Q: What does DFT (PBE) give for a 2D sheet of Hf1 Se1 Te1 [P3m1, No. 156] (3 layers thick) (remark: doubtful: it includes the strain energy of another functional's geometry)?
A: The cleavage energy Ecl is -0.1 J/m².

Task: estimate the MACE-MPA-0+D3(BJ) (machine-learned potential) result for a 2D sheet of Ga1 In1 S2 [P3m1, No. 156] (4 layers thick).
Answer: cleavage energy Ecl 0.4 J/m²

Task: estimate the vdW-DF result for a sheet of SnPtSe4 [C2/m] (2 layers).
Answer: cleavage energy Ecl 0.2 J/m²

Q: What does rev-vdW-DF2 give for a sheet of Ge4S2SeTe [Pm] (1 layer)?
A: The cleavage energy Ecl is 0.5 J/m².

Task: estimate the PBE+D3(BJ) result for a 2D sheet of Mo1 Se4 W1 [Pmma, No. 51] (2 layers thick).
Answer: cleavage energy Ecl 0.6 J/m²

Task: estimate the PBE+D3(BJ) result for a 2D sheet of Bi3 Sb1 Te6 [Pm, No. 6] (2 layers thick) (remark: doubtful).
Answer: cleavage energy Ecl 0.3 J/m²

Q: What does rev-vdW-DF2 give for a 2D sheet of Ge5 S4 Se4 Sn3 [Pm, No. 6] (2 layers thick)?
A: The cleavage energy Ecl is 0.5 J/m².

Q: What does rev-vdW-DF2 give for a 2D sheet of Pb1 Se1 [Cmcm, No. 63] (3 layers thick)?
A: The cleavage energy Ecl is 0.5 J/m².

Task: estimate the r2SCAN+D3(BJ) result for a sheet of TiPtSe2Te2 [Cm] (3 layers).
Answer: cleavage energy Ecl 0.4 J/m²

Q: What does r2SCAN+D3(BJ) give for a 2D sheet of Al1 Cl1 O1 [Pmmn, No. 59] (1-layer)?
A: The cleavage energy Ecl is 0.2 J/m².

Q: What does PET-MAD-S 1.6+D3(BJ) (machine-learned potential) give for a 2D sheet of Hf2 Se6 Zr1 [C2/m, No. 12] (1-layer)?
A: The cleavage energy Ecl is 0.3 J/m².

Q: What does r2SCAN+rVV10+SOC give for a 2D sheet of Bi1 Sb1 Te3 [P2/m, No. 10] (2 layers thick) (remark: doubtful: it includes the strain energy of another functional's geometry)?
A: The cleavage energy Ecl is 0.3 J/m².

Task: estimate the PBE+D3(BJ) result for a 2D sheet of Bi2 Se1 Te2 [R3m, No. 160] (1-layer).
Answer: cleavage energy Ecl 0.5 J/m²

Task: estimate the PET-OMAD-S+D3(BJ) (machine-learned potential) result for a 2D sheet of S1 Se1 W1 [P-3m1, No. 164] (3 layers thick).
Answer: cleavage energy Ecl 0.9 J/m²

Q: What does PET-MAD-S 1.6+D3(BJ) (machine-learned potential) give for a 2D sheet of S7 Te1 W4 [Cm, No. 8] (2 layers thick)?
A: The cleavage energy Ecl is 0.5 J/m².

Q: What does MACE-MPA-0+D3(BJ) (machine-learned potential) give for a 2D sheet of alpha-ZrNBr (2 layers thick)?
A: The cleavage energy Ecl is 0.2 J/m².

Q: What does PBE+D3(BJ) give for a 2D sheet of Ga1 In1 Se1 Te1 [Cm, No. 8] (2 layers thick)?
A: The cleavage energy Ecl is 0.3 J/m².

Q: What does rev-vdW-DF2 give for a 2D sheet of C [R-3m, No. 166] (2 layers thick)?
A: The cleavage energy Ecl is 0.4 J/m².

Q: What does PET-MAD-S 1.6+D3(BJ) (machine-learned potential) give for a sheet of SiSSe [P3m1] (3 layers)?
A: The cleavage energy Ecl is 0.4 J/m².

Q: What does PBE+D3(BJ) give for a 2D sheet of In1 Se1 [R3m, No. 160] (3 layers thick)?
A: The cleavage energy Ecl is 0.3 J/m².

Q: What does r2SCAN meta-GGA give for a sheet of 1T-PtSe2 [P-3m1] (2 layers) (remark: doubtful: it includes the strain energy of another functional's geometry)?
A: The cleavage energy Ecl is -0.1 J/m².

Task: estimate the PBE+D3(BJ) result for a 2D sheet of Se4 Ti1 Zr1 [P2/m, No. 10] (3 layers thick).
Answer: cleavage energy Ecl 0.5 J/m²

Task: estimate the PBE+D3(BJ) result for a 2D sheet of Bi2 Sb4 Se3 Te6 [C2/m, No. 12] (2 layers thick).
Answer: cleavage energy Ecl 0.4 J/m²

Q: What does DFT-LDA give for a 2D sheet of rhombohedral MoS₂ (2 layers thick)?
A: The cleavage energy Ecl is 0.3 J/m².